Calculated properties

## 12R-Mn3CeBa4O12
r²SCAN+U results
frequency of the highest optical mode at q = 0 neglecting LO–TO splitting: 767 cm^-1
fraction of the total IR intensity in the strongest line: 30 %
maximum IR mode intensity: 6603 km/mol per formula unit
summed intensity of all IR-active modes per unit volume: 79.10 km/mol per Å³
wavenumber of the most intense infrared absorption band: 553 cm^-1